Calculated properties

1. tetragonal Y2TiMoO8 [I-4]: r²SCAN wavenumber of the most intense infrared band 620 cm⁻¹, maximum IR mode intensity 3454 km/mol, sum of infrared (IR) band intensities 12791 km/mol, maximum polar LO phonon wavenumber 888 cm⁻¹